* amorphous indium zinc oxide with an atomic In:Zn ratio of 2:1, H atom (of a hydroxyl; nearest O at 0.987 and 1.71 Å; its O has Zn at 1.99 Å (which has 4 O), In at 2.15 Å (5 O), Zn at 2.32 Å (5 O)) at interstitial H (charge +1; as a hydroxyl; nearest metals Zn at 2.3 Å, Zn at 2.4 Å, In at 2.7 Å, Zn at 2.9 Å and In at 2.9 Å): LAK on r2SCAN geometries (remark: such values missed their lab check, which had only other elements; a learned potential made the glass) NQCC C_Q for ²H 0.224 MHz, EFG asymmetry parameter η 0.04
* amorphous Ga-Zn oxide (Ga:Zn = 1:2), H atom (neighbours Ga at 1.62 Å (which has 3 O), Zn at 1.94 Å (3 O); nearest O at 2.70 and 2.74 Å) at an O vacancy holding one H (charge -1; as H on metal; the missing O was bonded to 1 Ga and 3 Zn; nearest metals Ga at 1.8 Å, Zn at 2.1 Å, Zn at 2.2 Å, Zn at 2.8 Å and Zn at 3.2 Å): HSE06 on r2SCAN geometries (remark: such values missed their lab check, which had only other elements; a learned potential made the glass; metals trap two of the electrons, and in HSE06 such forms are almost never as stable as charge +1) NQCC C_Q for ²H 0.072 MHz, EFG asymmetry parameter η 0.18
* amorphous indium gallium zinc oxide with an atomic ratio of In:Ga:Zn = 3:2:1, H atom (neighbours Ga at 1.75 Å (which has 4 O), In at 2.16 Å (5 O), In at 2.36 Å (5 O); nearest O at 2.44 and 2.57 Å) at an O vacancy holding one H (charge +1; as H on metal; the missing O was bonded to 2 In and 1 Ga; nearest metals Ga at 1.8 Å, In at 2.2 Å, In at 2.3 Å, In at 3.6 Å and Ga at 3.7 Å): r2SCAN (remark: such values missed their lab check, which had only other elements; a learned potential made the glass) NQCC C_Q for ²H -0.035 MHz, EFG asymmetry parameter η 0.83
* amorphous indium gallium oxide with an atomic In:Ga ratio of 1:5, H atom (of a hydroxyl; nearest O at 1.005 and 1.54 Å; its O has Ga at 1.91 Å (which has 4 O), Ga at 2.03 Å (5 O)) at interstitial H (charge -1; as a hydroxyl; nearest metals Ga at 2.5 Å, Ga at 2.5 Å, Ga at 2.6 Å, Ga at 2.6 Å and Ga at 2.9 Å): LAK on r2SCAN geometries (remark: such values missed their lab check, which had only other elements; a learned potential made the glass; metals trap two of the electrons, and in HSE06 such forms are almost never as stable as charge +1; includes a lasting rearrangement of the glass) NQCC C_Q for ²H 0.173 MHz, EFG asymmetry parameter η 0.13